Simulation summary

Mg3Cd2ZnO6 (space group Amm2) by mTASK → hole mass (harmonic mean over directions) 1.970 m_e
Al5GaTe6 (space group Cm) by LDA → hole mass (harmonic mean over directions) 0.472 m_e, energy of mixing from GaTe and AlTe in the C2/m structure -2.945 meV/atom
Cs2NiBr5 (space group I4mm) by HSE06 → hole mass (harmonic mean over directions) 1.398 m_e, largest spin moment on one atom 1.133 μB
In4AlP5 (space group R3m) by optB88-vdW → hole mass (harmonic mean over directions) 0.166 m_e
MgAlInS4 (space group P222) by LDA → hole mass (harmonic mean over directions) 1.295 m_e
ordered ZnS0.25Se0.5Te0.25 (space group Amm2) by BEEF-vdW → hole mass (harmonic mean over directions) 0.220 m_e, shear modulus (Hill average) 25.73 GPa, Young's modulus (Hill average) 66.26 GPa, highest zone-centre vibration of the computed cell 258.4 cm⁻¹, Poisson's ratio (Hill average) 0.288, longitudinal speed of sound in a polycrystal 4.207 km/s
BaSnS2 (space group Pm) by PBEsol → hole mass (harmonic mean over directions) 0.285 m_e, shear modulus (Hill average) 22.35 GPa, Young's modulus (Hill average) 56.92 GPa, Poisson's ratio (Hill average) 0.273, longitudinal speed of sound in a polycrystal 3.823 km/s
RbIrS2 (space group R-3m) by SOGGA → hole mass (harmonic mean over directions) 0.785 m_e, shear modulus (Hill average) 44.85 GPa, Young's modulus (Hill average) 113.2 GPa, elastic constant C11 186.6 GPa, elastic constant C12 55.52 GPa